Crystal	System	Functional	Remark	Thermodynamic energy threshold E_thr at 0 K [eV]
loss of I⁻ from MgI2 on gas-phase electron attachment to leave neutral MgI	-	CCSD(T)//ωB97X-D3(BJ)	not checked against measurements	0.42
electron-impact ion-pair formation from gas-phase CuHF giving CuF⁺ and H⁻	-	CCSD(T)//ωB97X-D3(BJ)	not checked against measurements	11.63
dissociative electron ionisation of an isolated BHBr molecule giving neutral BH, Br⁺ and 2 outgoing electrons	-	ωB97M-V//ωB97X-D3(BJ)	not checked against measurements	15.22
the gas-phase dissociative ionization e⁻ + AsF5 → AsF4⁺ + F + 2 e⁻	-	r2SCAN-D4//ωB97X-D3(BJ)	not checked against measurements	13.80
reaction Au(NH3)(g) + e⁻ → Au⁻(g) + NH3(g)	-	r2SCAN-D4//ωB97X-D3(BJ)	not checked against measurements	-1.54
loss of Br⁻ from InFBr2 on gas-phase electron attachment to leave neutral InFBr	-	ωB97M-V//ωB97X-D3(BJ)	not checked against measurements	-0.15
gas-phase dissociative electron attachment e⁻ + GaCl(OMe) → Ga(OMe) + Cl⁻	-	PBE0-D3(BJ)//ωB97X-D3(BJ)	not checked against measurements	-1.30
gas-phase dissociative ionization e⁻ + CH2OMe → HCHO⁺ + CH3 + 2 e⁻	parent molecule: methoxymethyl radical	CCSD(T)//ωB97X-D3(BJ)	not checked against measurements	11.14